Simulation summary

Calculations on an N atom (bonded to 2 C and Ti; one of 3 alike) of intact adsorbed Ti(NMe2)4 on a-Si3N4 with 4.3 NH2 sites and 4.3 NH sites per nm² of surface (coverage 0.86 per nm²) with HSE06 ΔSCF on r²SCAN+rVV10 geometries (remark: its lab check passed, but had no case like this; one small patch, and a learned potential made the glass; the surface is metastable, as it has a lower form; partly dissociated, with a bond stretched by over 18%; a bond of the surface opens) yield a core-level N 1s binding energy (from the vacuum level of the adsorbate-free surface, calibrated to one measured line) of 402.41 eV and a core-level N 1s binding-energy shift (relative to the substrate's own line) of 1.34 eV. With HSE06 ΔSCF on r²SCAN+rVV10 geometries, we obtain for an N atom (in C7H12HfN; bonded to 2 C and Hf; accepting an H bond from O) of the adsorbed product of the step O-Hf(C5H5)(NMe2)2* + H2 → O-HfH(C5H5)(NMe2)* + HNMe2 (earlier: HfCp(NMe2)3 binds at O-H and loses NMe2 as HNMe2) on (101) surface of α-cristobalite SiO2 with a single-silanol density of 4.9 nm⁻² (coverage 0.61 per nm²) (remark: its lab check passed, but had no case like this; the product may have lower forms) a core-level N 1s binding energy (from the vacuum level of the adsorbate-free surface, calibrated to one measured line) of 403.77 eV.